First-principles data

Al(C$_2$H$_5$)$_3$ adsorbed on the Al/Ni-terminated (110) surface of NiAl at an acetylacetonate precoverage of 2.4 nm⁻², 1.64 nm² cell, acac: acetylacetonate | RPBE//rev-vdW-DF2 (remark: a rough estimate, and no saddle; the path's top lies elsewhere) | adlayer penetration energy, referenced to the gas-phase molecule 3.90 eV
TaBr$_5$ on the CH$_3$CH(CH$_2$)CH$_3$-modified Al$_3$Ta(110) slab (aluminum termination, initial CH$_3$CH(CH$_2$)CH$_3$ surface density 3.6 per nm²), 1.4 nm² surface supercell | rev-vdW-DF2 (remark: a rough estimate, and no saddle; the path's top lies elsewhere) | adlayer penetration energy, referenced to the gas-phase molecule 1.04 eV
Al(CH$_3$)$_3$ on Mo(321) with 3.6 preadsorbed N(CH$_3$)$_2$ per nm², 1.11 nm² surface supercell | RPBE//rev-vdW-DF2 (remark: a rough estimate, and no saddle) | adlayer penetration energy, referenced to the gas-phase molecule 2.33 eV
SiH$_4$ on Si-terminated TaSi$_2$(10$\bar{1}$2) with 6.5 I atoms per nm² preadsorbed, 1.53 nm² surface supercell | rev-vdW-DF2 (remark: the search may have missed a lower arrangement of the layer; a rough estimate, and no saddle; the path's top lies elsewhere) | adlayer penetration energy, referenced to the gas-phase molecule 1.34 eV
Si$_3$H$_8$ on Si-terminated NbSi$_2$(10$\bar{1}$2) with 6.5 Br atoms per nm² preadsorbed, 1.53 nm² surface supercell | RPBE//rev-vdW-DF2 (remark: a rough estimate, and no saddle) | adlayer penetration energy, referenced to the gas-phase molecule 1.75 eV